Simulation summary

The (0001) surface of CaIrO3 in R-3 (19.4 Å film) was studied in optB88-vdW (remark: doubtful: it includes the strain energy of another functional's geometry), where its γ_surf equals 0.92 J m⁻².
The (10-10) surface of Ti3Ir2In3 in P-62m (12.6 Å film) was studied in BEEF-vdW (remark: doubtful: it includes the strain energy of another functional's geometry), where its γ_surf equals 1.65 J m⁻².
Within PET-OMat-S (machine-learned potential), the (001) Ta₂Rh₂In surface in No. 139 (8.4-Å-thick slab) is found to have a γ_surf of 3.49 J m⁻².
the (100) Cs₂TlSb surface in No. 44 (13.8-Å-thick slab) was studied in PET-MAD-S 1.6 (machine-learned potential), where its γ_surf equals 0.31 J m⁻².
the (001) Sc₃Zr₂Co₂ surface in No. 12 (22.3-Å-thick slab) was studied in DFT (PBEsol), where its γ_surf equals 1.56 J m⁻².
the (001) LaBrI₂ surface in No. 11 (15.0-Å-thick slab) was studied in r2SCAN meta-GGA, where its γ_surf equals 0.05 J m⁻².
Within SCAN+rVV10, the (110) surface of CoNiCuAl in F-43m (7.9 Å film) (remark: doubtful: it includes the strain energy of another functional's geometry) is found to have a γ_surf of 1.94 J m⁻².
Within r²SCAN+D3(BJ)-ATM, the (0001) Mg₄Cu₂Zn surface in No. 166 (14.1-Å-thick slab) is found to have a γ_surf of 1.04 J m⁻².